Simulation summary

* Si3Se4 (C2/m): r2SCAN lowest optical phonon frequency at Γ (imaginary shown as negative) 67.62 1/cm
* Mo-Ti-Mn compound Mo2Ti3Mn (R-3m), in the unit cell of Ta2Ti3Mn: SevenNet-l3i5 (machine-learned potential) lowest optical phonon frequency at Γ (imaginary shown as negative) 77.33 1/cm
* BiPS2I2 (Pm): rVV10 lowest optical phonon frequency at Γ (imaginary shown as negative) -221.7 1/cm
* NaCuC2 (P4/mmm), +1% uniaxial strain along [100], other dimensions held: r²SCAN+D4 lowest optical phonon frequency at Γ (imaginary shown as negative) 99.69 1/cm
* ordered Sr0.75Ca1.25As (C2), shear strain of +1.12% between the [010] and [001] directions: r2SCAN lowest optical phonon frequency at Γ (imaginary shown as negative) 33.43 1/cm
* magnesium mercury zinc sulfide (MgHg2ZnS4) (R3m): PET-OMAD-S (machine-learned potential) lowest optical phonon frequency at Γ (imaginary shown as negative) 22.38 1/cm
* calcium copper phosphide (CaCu4P2) (R-3m): HSE06 lowest optical phonon frequency at Γ (imaginary shown as negative) 84.96 1/cm
* Al3Ga2InAs4Sb2 (Cm), under uniaxial strain of +3% in the [100] direction, other dimensions fixed: PBEsol lowest optical phonon frequency at Γ (imaginary shown as negative) 43.34 1/cm
* Al3InPAs3 (Pmm2), under uniaxial strain of -2% in the [010] direction: PBEsol lowest optical phonon frequency at Γ (imaginary shown as negative) 54.41 1/cm
* yttrium lead tin oxide (Y2PbSnO6) (R-3): r2SCAN lowest optical phonon frequency at Γ (imaginary shown as negative) 64.64 1/cm, mean κ_lat (T = 300 K) 3.063 W/(m K), κL (⊥ c, 300 K) 3.092 W/(m K), isotropic average of the lattice thermal conductivity tensor at room temperature in the absence of isotopic disorder 3.067 W/(m K)
* barium zirconium titanium selenide (Ba2ZrTiSe6) (Fm-3m): MACE-MPA-0 (machine-learned potential) lowest optical phonon frequency at Γ (imaginary shown as negative) -76.27 1/cm
* MoW2GeC4 (P3m1): PBEsol lowest optical phonon frequency at Γ (imaginary shown as negative) 45.67 1/cm
* B5N2As2Sb (R3m): GFN1-xTB (tight binding) lowest optical phonon frequency at Γ (imaginary shown as negative) 68.27 1/cm
* Hf4PbGe (I422): PBEsol lowest optical phonon frequency at Γ (imaginary shown as negative) 51.16 1/cm
* NbRb3SeTe3 (R3m): r2SCAN lowest optical phonon frequency at Γ (imaginary shown as negative) 35.69 1/cm, average ε∞ 4.465, isotropically averaged refractive index n(λ → ∞) 2.113
* Hg4SSe2Te (R3m): PBEsol lowest optical phonon frequency at Γ (imaginary shown as negative) 16.44 1/cm